Crystal & Space group & System & Functional & Remark & Mn–Si bond-stretching stiffness for each of the 4 Si atoms closest to Mn [eV/Å²] \\
\hline
diamond cubic silicon & Fd-3m & substitutional manganese impurity (Mn_Si), net charge: +1, number of unpaired electrons: 2 & DFT (PBEsol) & from a small supercell, whose images affect the defect strongly; sensitive to a small gap between the defect's levels & 6.6 \\